Simulation summary

TASK on r²SCAN geometries run on GaAs (space group F-43m) doped with Be to 1.4×10²¹ cm⁻³ (6.25% substitution of Ga), periodically repeated neutral dopants, lattice constants fixed at the undoped r2SCAN values, no SOC (remark: not checked against measurements) finished: v_doped/v_undoped (band velocity at the Fermi surface, supercell folding corrected) = 0.98, Fermi-surface spectral weight of the unfolded band = 98 %, Be band character at EF = 1.3 %, pre-doping band weight on the replaced atom at EF = 1.7 %
ωB97X-D3(BJ) run on pre-reaction complex of the gas-phase protolysis GaF3 + HCOOH → Ga(HCOO)F2 + HF, calculated as a singlet finished: entropy relative to the separated reactants at 298 K and 1 bar = -161.0 J/(mol K), sum of Hirshfeld charges on the atoms of the first reactant = -0.21 e
PBE0-D3(BJ)//ωB97X-D3(BJ) run on dissociative electron ionisation of an isolated NbOBr2 molecule into NbOBr⁺, atomic bromine and 2 outgoing electrons (remark: not checked against measurements) finished: thermochemical threshold at 0 K = 11.97 eV
HSE06 on r²SCAN geometries run on amorphous-phase Ga2O3, Ga atom (bonded to 5 O; to 4 O without the defect; 3.87 Å from the defect) at an O vacancy holding one H (charge -1; as H on metal; the missing O was bonded to 3 Ga; nearest metals Ga at 1.6 Å, Ga at 1.9 Å, Ga at 2.4 Å, Ga at 3.2 Å and Ga at 3.5 Å) (remark: such values missed their lab check; a learned potential made the glass; metals trap two of the electrons, and in HSE06 such forms are almost never as stable as charge +1) finished: ⁷¹Ga quadrupolar coupling constant C_Q = 11.9 MHz
r2SCAN meta-GGA run on F adsorbed on L1_2-Al3Lu(111) (one atom per surface cell), surface unit cell of area 120 Å² finished: mean Al-F bond length between added atoms and substrate = 1.81 Å, mean Lu-F bond length between added atoms and substrate = 2.20 Å
PBEsol on r²SCAN geometries run on titanium diboride (P6/mmm, #191), Si atom occupying a Ti lattice site (Si_Ti) (remark: not checked against measurements; may not be converged with the cell's size) finished: Si impurity formation energy, referenced to bulk Si and bulk Ti = 5.86 eV
HSE06 on r²SCAN geometries run on amorphous-phase InGaZnO4, O atom (bonded to 1 In and 2 Ga; to 1 In, 1 Ga and 1 Zn without the defect; 2.26 Å from the defect) at interstitial H (charge -1; as a hydroxyl; nearest metals Zn at 2.5 Å, Ga at 2.7 Å, Zn at 2.7 Å, In at 2.8 Å and Zn at 2.8 Å) (remark: such values missed their lab check; a learned potential made the glass; metals trap two of the electrons, and in HSE06 such forms are almost never as stable as charge +1; includes a lasting rearrangement of the glass) finished: ¹⁷O QCC (C_Q) = 3.80 MHz
PBE0-D3(BJ)//ωB97X-D3(BJ) run on gas-phase dissociative ionization e⁻ + TaCl3(OEt) → TaCl3⁺ + OEt + 2 e⁻ (remark: not checked against measurements; a structure keeps a stray imaginary mode) finished: thermochemical threshold at 0 K = 11.96 eV
r2SCAN meta-GGA run on amorphous-phase In2O3, In atom (bonded to 5 O; to 6 O without the defect; 2.65 Å from the defect) at an O vacancy holding one H (charge +1; as H on metal; the missing O was bonded to 3 In; nearest metals In at 2.3 Å, In at 2.7 Å, In at 2.8 Å, In at 2.8 Å and In at 3.6 Å) (remark: such values missed their lab check, which had only other elements; a learned potential made the glass) finished: C_Q(¹¹⁵In) = 298 MHz, EFG tensor asymmetry = 0.44
transition-state theory on HSE06-D3(BJ)//r²SCAN+rVV10 run on bare amorphous HfO2, aniline adsorbed, 1.19 nm² cell (remark: not checked against measurements; one patch of a glass that a learned potential made) finished: Arrhenius parameter Ea of molecular desorption at 250 °C = 2.17 eV, log10(k_des/s⁻¹) for molecular desorption at 150 °C = -7.7, log10(k_des/s⁻¹) for molecular desorption at 250 °C = -2.8, log10(k_des/s⁻¹) for molecular desorption at 350 °C = 0.6, log10(k_des/s⁻¹) for molecular desorption at 450 °C = 3.0
rev-vdW-DF2//r²SCAN+rVV10 run on amorphous Al2O3 with 7.2 OH per nm², Mo(CO)6 adsorbed on a full inhibitor layer of (dimethylamino)dimethyl(octyl)silane (bound by SiMe2(nOct)(NMe2) + H* → SiC10H23* + C2H7N; 2.7 per nm²), less one molecule per cell,, 1.11 nm² cell (remark: not checked against measurements; one patch of a glass that a learned potential made; the slab has a lower form) finished: molecular adsorption energy (negative if bound) = -0.51 eV
DFT (PBEsol) run on polar orthorhombic (Pca21) ZrO2 with La on 12.5% of the cation sites and F on 6.25% of the anion sites, stress-free, one quasi-random Zr28La4O60F4 cell, single domain, axis 1 the long one and 3 along the polarization as counted from fluorite (remark: not checked against measurements) finished: second-order elastic constant C44 = 73 GPa, second-order elastic constant C55 = 68 GPa, second-order elastic constant C66 = 90 GPa
ωB97M-V//PBE0-D3(BJ) run on gas-phase reaction Zr(OSiMe3)4 → Zr(OSiMe3)3 + OSiMe3 (remark: not checked against measurements) finished: bond dissociation energy at 298 K (as an enthalpy) = 564.8 kJ/mol, Gibbs free energy of reaction at 298 K and 1 bar = 501 kJ/mol, Gibbs free energy of reaction at 500 K and 1 bar = 455 kJ/mol, Gibbs free energy of reaction at 700 K and 1 bar = 409 kJ/mol
DFT (PBEsol) run on Σ53 (6-41)[11-2] symmetric tilt grain boundary in CsCl-type RuAl (remark: not checked against measurements) finished: work of separation into two free surfaces = 3.87 J m⁻²
PBEsol ΔSCF on r²SCAN+rVV10 geometries run on pristine rhodium (111) substrate, I atom (bonded to 3 Rh of the surface; one of 3 alike) of reacted SiI4 (split into ISi (on Rh) and 3 × I (on Rh)), θ = 1.01 nm⁻² (remark: its lab check passed, but had no case like this; other products may be lower) finished: I 3d5/2 core-electron binding energy (CEBE) from EF on a scale anchored to one measured line = 619.76 eV
r²SCAN+rVV10 run on hydrogenated amorphous silicon carbide (SiC:H) with 42% H (modelled as Si40C44H60), reaction Si-H + H2 → Si-H + H2 of one molecule with one Si-H bond, at one 1.5 Å bond picked for a low product, with the attacked Si bonded to 1 H and 3 C, and the leaving H to 1 Si, in the product (remark: the glass is a bond-switching model) finished: net atomic charge on the attacked Si (Bader) = 2.70 e, AIM charge on the attacking hydrogen atom from the reactant molecule = -0.67 e
scalar-relativistic r²SCAN run on neutral In atom interacting with a second neutral In atom in vacuum, minimum-energy electronic state among those found finished: E_HOMO at R = 0.8 Å = -6.76 eV, E_HOMO at R = 0.9 Å = -7.01 eV, E_HOMO at R = 1 Å = -7.05 eV, E_HOMO at R = 1.1 Å = -5.56 eV, E_HOMO at R = 1.2 Å = -5.08 eV, E_HOMO at R = 1.3 Å = -5.35 eV
a collision-limit estimate on ωB97M(2)//PBE0-D3(BJ) run on the gas-phase reaction Pd(tfac)2 → Pd(tfac) + tfac, tfac: trifluoroacetylacetonato (remark: not checked against measurements) finished: upper bound on log10(k∞/s⁻¹) at 200 °C = -17.4, upper bound on log10(k∞/s⁻¹) at 300 °C = -10.4, upper bound on log10(k∞/s⁻¹) at 400 °C = -5.6
RPBE ΔSCF on r²SCAN+rVV10 geometries run on bare Ru(0001), surface Ru atom (bonded to H and 9 Ru; level with the adsorbate-free surface's top heavy atom) beside the adsorbed product of the step SiMe3(NMe2) → SiMe3* + NMe2*, coverage 0.99 per nm² (remark: its lab check passed, but had no case like this; the product may have lower forms) finished: Ru 3d5/2 core-electron binding energy (CEBE) from EF on a scale anchored to one measured line = 279.66 eV, XPS chemical shift of Ru 3d5/2 from the substrate component = -0.33 eV
transition-state theory with Eckart tunneling on r²SCAN-D4//ωB97X-D3(BJ) run on the gas-phase reaction Si(CH3)3(OCH3) + Si(OOH)(OSiH3)3 → Si(CH3)3(OOSi(OSiH3)3) + CH3OH, second reactant: a molecular model of a hydroperoxide; surface modeled: silica (remark: not checked against measurements) finished: log₁₀ of the second-order rate constant (cm³ molecule⁻¹ s⁻¹) in the infinite-pressure limit at 100 °C = -28.9, log₁₀ of the second-order rate constant (cm³ molecule⁻¹ s⁻¹) in the infinite-pressure limit at 200 °C = -26.6, log₁₀ of the second-order rate constant (cm³ molecule⁻¹ s⁻¹) in the infinite-pressure limit at 300 °C = -25.1, log₁₀ of the second-order rate constant (cm³ molecule⁻¹ s⁻¹) in the infinite-pressure limit at 400 °C = -23.9
r2SCAN meta-GGA run on Σ55 (9-52)[11-2] symmetric tilt grain boundary in fcc Ir (remark: not checked against measurements) finished: work of separation into two free surfaces = 4.58 J m⁻²
r2SCAN meta-GGA run on amorphous indium gallium zinc oxide with an atomic ratio of In:Ga:Zn = 1:1:4, Zn atom (bonded to 4 O; 3.73 Å from the defect) at interstitial H (charge +1; as a hydroxyl; nearest metals Zn at 2.3 Å, Zn at 2.4 Å, Zn at 2.4 Å, In at 2.5 Å and Zn at 2.6 Å) (remark: not checked against measurements; a learned potential made the glass; includes a lasting rearrangement of the glass; without the cell's charged background, about 0.2 eV higher per unit of positive charge; with the core hole its sign may differ) finished: initial-state zinc 1s core-electron binding energy minus its mean value in the film without defects = 0.16 eV, initial-state ΔBE(Zn 1s) vs. the same atom without the defect = 0.14 eV
RPBE on rescaled r²SCAN geometries run on molybdenum (Im-3m, #229), unsupported (110) film with a thickness of 0.67 nm, made, 3-atomic-layer slab, ordered Cl adsorption on the top side at a coverage of 7.1 × 10¹⁴ atoms/cm² (remark: not checked against measurements; the adsorbed atoms are so close that they probably repel and overlap) finished: surface binding energy per adsorbed Cl atom with respect to ½ Cl2 (negative if favourable, not ZPE-corrected) = -2.32 eV
r2SCAN meta-GGA run on B32 LiAl(110) with a flat, clean surface, (1×1) surface cell finished: percentage change in the first interlayer spacing on relaxation = 2.7 %